DFT results

According to rev-vdW-DF2, ClSi₂ in R3̄m, #166 (remark: doubtful: two programs disagree under rev-vdW-DF2) has a κ_L along the c axis at room temperature of 0.943 W m-1 K-1. At the rev-vdW-DF2 level, PtO₂ (platinic oxide) in P6₃mc, #186 ((0001) in-plane biaxial strain of +1%) (remark: doubtful) shows a κ_L along the c axis at room temperature of 3.590 W m-1 K-1. At the r2SCAN meta-GGA level, CdHgSSe in R3m, #160 (remark: doubtful: two programs disagree under PBEsol) shows a κ_L along the c axis at room temperature of 1.230 W m-1 K-1. According to r2SCAN meta-GGA, wurtzite magnesium telluride (remark: doubtful: two programs disagree under PBEsol) has a κ_L along the c axis at room temperature of 18.27 W m-1 K-1. According to r2SCAN meta-GGA, MgCdZn3Te5 in R3m (remark: doubtful) has a κ_L along the c axis at room temperature of 3.825 W m-1 K-1. At the DFT (PBEsol) level, hexagonal LiO in P63/mmc (+1.6% biaxial strain in the (0001) plane) (remark: doubtful) shows a κ_L along the c axis at room temperature of 3.832 W m-1 K-1. According to r2SCAN meta-GGA, Al₃Ga₂P₂Sb₃ in R3m, #160 (remark: doubtful) has a κ_L along the c axis at room temperature of 16.39 W m-1 K-1. According to DFT (PBEsol), GeSi4C5 in I-4 (remark: doubtful) has a κ_L along the c axis at room temperature of 149.0 W m-1 K-1. At the DFT (PBEsol) level, chalcopyrite copper indium ditelluride (remark: doubtful) shows a κ_L along the c axis at room temperature of 8.272 W m-1 K-1. Experiment gives CuInTe2 (I-42d) a thermal conductivity of 4.9 W/(m K) (chalcopyrite, 300 K). According to r2SCAN meta-GGA, CdHgS2 in P-4m2 has a κ_L along the c axis at room temperature of 1.108 W m-1 K-1. According to r2SCAN meta-GGA, AgAl3As2Se2 in P-4m2 (remark: doubtful) has a κ_L along the c axis at room temperature of 0.953 W m-1 K-1. At the r2SCAN meta-GGA level, BeBiNa in P6₃/mmc, #194 (remark: doubtful: two programs disagree under PBEsol) shows a κ_L along the c axis at room temperature of 1.041 W m-1 K-1. According to DFT (PBEsol), Ag₂BGaS₄ in I4̄, #82 (remark: doubtful) has a κ_L along the c axis at room temperature of 1.061 W m-1 K-1. According to DFT (PBEsol), AsIn₂P in R3̄m, #166 (remark: doubtful) has a κ_L along the c axis at room temperature of 11.20 W m-1 K-1. According to rVV10, HfS₄Sn in P3̄m1, #164 (remark: doubtful) has a κ_L along the c axis at room temperature of 1.650 W m-1 K-1. According to DFT (PBEsol), AsBaFZn in P4/nmm, #129 (remark: doubtful) has a κ_L along the c axis at room temperature of 3.555 W m-1 K-1. At the r2SCAN meta-GGA level, Al₅P₂Sb₃ in R3m, #160 (remark: doubtful) shows a κ_L along the c axis at room temperature of 18.03 W m-1 K-1. According to rVV10, 2H-tungsten(IV) telluride (remark: doubtful: two programs disagree under rVV10) has a κ_L along the c axis at room temperature of 2.479 W m-1 K-1. According to r2SCAN meta-GGA, C₅PbSi₄ in R3m, #160 (remark: doubtful) has a κ_L along the c axis at room temperature of 25.16 W m-1 K-1. According to r2SCAN meta-GGA, Cd₂S₃Se₂Zn₃ in R3m, #160 (remark: doubtful) has a κ_L along the c axis at room temperature of 3.932 W m-1 K-1. According to DFT (PBEsol), CdGa₄P₄S in R3m, #160 (remark: doubtful) has a κ_L along the c axis at room temperature of 9.622 W m-1 K-1. At the rev-vdW-DF2 level, STeW in R3m, #160 (remark: doubtful) shows a κ_L along the c axis at room temperature of 3.262 W m-1 K-1. According to DFT (PBEsol), Pb3S2Se in P-3m1 (remark: doubtful) has a κ_L along the c axis at room temperature of 1.593 W m-1 K-1. At the r2SCAN meta-GGA level, AlCu₂InS₄ in I4̄2m, #121 (remark: doubtful) shows a κ_L along the c axis at room temperature of 6.958 W m-1 K-1.